Simulation summary

YPt2Ge2 (P4/nmm) by SOGGA11 => mean atomic volume 19 A^3/atom
Ba1 Cl6 Ni1 (R-3m), external pressure of 2 GPa by r²SCAN => mean atomic volume 23 A^3/atom
Rh4 Sc1 Zn1 Zr2 (R-3m), -1.5% equibiaxial strain in (11-20) by PET-MAD-S 1.6 (machine-learned potential) => mean atomic volume 16 A^3/atom
Hf1 Se4 Zr1 (P2/m) by vdW-DF-C09 => mean atomic volume 24 A^3/atom